First-principles data

We ran DD-PBE0 on HSE06 geometries on Zn on Si's site next to interstitial Cr in diamond cubic Si (space group Fd-3m) (charge -1, spin 5/2, about C3v symmetry, nucleus: Si with 4 Si at 2.36 Å, 4.59 Å from the atom with the most spin, mean of 3 alike) (remark: the isotropic part lacks core polarization) and found that its Fermi-contact hyperfine coupling a for silicon-29 is -4.31 MHz and its ²⁹Si anisotropic HFCC A$_{aniso}$ (A∥ = A$_{iso}$ + 2A_aniso) is -0.15 MHz.

When a rhodium interstitial defect (Rh$_\text{i}$) in 4H-SiC (space group P6$_3$mc, #186) (4H polytype, charge 0, spin 1/2, about C1 symmetry, nucleus: Si with 4 C at 1.85 to 2.03 Å and 1 Rh at 2.26 Å, 1.97 Å from the atom with the most spin) is calculated with PBEsol on HSE06 geometries (remark: the isotropic part lacks core polarization), the Fermi-contact hyperfine coupling a for silicon-29 is 12.7 MHz and the ²⁹Si anisotropic HFCC A$_{aniso}$ (A∥ = A$_{iso}$ + 2A_aniso) is 0.21 MHz.

When a silicon antisite on the nitrogen site neighboring hafnium on the silicon site (SiN–HfSi) in beta-Si$_3$N$_4$ (charge 0, spin 1/2, on the N site with 3 Si at a mean 1.74 Å, about C1 symmetry, nucleus: Si with 1 N at 2.03 Å and 2 Si at 2.34 to 2.35 Å, part of the defect and with the most spin) is calculated with DFT-HSE06 (remark: the isotropic part lacks core polarization), the Fermi-contact hyperfine coupling a for silicon-29 is -94.1 MHz and the ²⁹Si anisotropic HFCC A$_{aniso}$ (A∥ = A$_{iso}$ + 2A_aniso) is -57.9 MHz.

We ran DFT-HSE06 on a nitrogen antisite on the oxygen site neighboring carbon on the nitrogen site (NO–CN) in sinoite (Si$_2$N$_2$O) (charge +1, spin 1/2, about C1 symmetry, nucleus: Si with 1 O at 1.64 Å, 2 N at 1.70 to 1.71 Å and 1 C at 2.02 Å, 3.15 Å from the atom with the most spin) (remark: the isotropic part lacks core polarization) and found that its Fermi-contact hyperfine coupling a for silicon-29 is -70.8 MHz and its ²⁹Si anisotropic HFCC A$_{aniso}$ (A∥ = A$_{iso}$ + 2A_aniso) is -10.1 MHz.

When osmium on the silicon site (OsSi) in low quartz (SiO$_2$) (charge -1, spin 3/2, about C2 symmetry, nucleus: Si with 4 O at 1.60 to 1.63 Å, 3.01 Å from the atom with the most spin, mean of 2 alike) is calculated with DFT-HSE06 (remark: the isotropic part lacks core polarization), the Fermi-contact hyperfine coupling a for silicon-29 is -3.42 MHz and the ²⁹Si anisotropic HFCC A$_{aniso}$ (A∥ = A$_{iso}$ + 2A_aniso) is -0.77 MHz.

When zinc on the silicon site (ZnSi) in zinc blende Si$_{0.5}$Ge$_{0.5}$ (an ordered alloy, charge 0, spin 1, about C3v symmetry, nucleus: Si with 4 Ge at 2.39 to 2.41 Å, 4.68 Å from the atom with the most spin, mean of 3 alike) is calculated with PBEsol on HSE06 geometries (remark: probably depends on the cell's size; the isotropic part lacks core polarization), the Fermi-contact hyperfine coupling a for silicon-29 is -1.45 MHz and the ²⁹Si anisotropic HFCC A$_{aniso}$ (A∥ = A$_{iso}$ + 2A_aniso) is -0.93 MHz.

We ran DFT-HSE06 on F on O's site next to P on Si's site in HfSiO4 (space group I41/amd) (charge +1, spin 1/2, about Cs symmetry, nucleus: Si with 4 O at 1.62 to 1.65 Å, 2.71 Å from the atom with the most spin) (remark: this charge is never the stable one; the isotropic part lacks core polarization) and found that its Fermi-contact hyperfine coupling a for silicon-29 is 16.9 MHz and its ²⁹Si anisotropic HFCC A$_{aniso}$ (A∥ = A$_{iso}$ + 2A_aniso) is -1.03 MHz.